Calculated properties

r2SCAN meta-GGA predicts that Ba_Hf in monoclinic hafnium oxide (P2₁/c) (net spin moment: 1 μB for charge -1, 0 μB for charge -2) (remark: one charge is never the lowest (negative U)) has an offset ΔQ of the potential energy curve minima for charge states -1 and -2 of 4.78 amu^½ Å and a largest shift in atomic position between the relaxed -1 and -2 charge states of 0.27 Å.